DFT results

| formula | system | method | remark | Ea from the adsorbed state [eV] | transition state energy with respect to the separated reactants [eV] | effective barrier, defined as the largest rise from any state to a later state [eV] |
|---|---|---|---|---|---|---|
| Si(111), with one H on each top Si atom | etch step H(g) → H (on the site's own Si), with the surface's Si-Si (the named bond) parted, which frees SiH2(OH)2 (the first reaction of H• near the Si-Si back bond of (*Si)SiH(OH)2), 1.15 nm² cell | HSE06-D3(BJ)//r2SCAN+rVV10 | this method missed its lab check on barriers; another bond may react more easily; semilocal DFT tends to lower or remove radicals' barriers | 0.13 | 0.17 | 0.17 |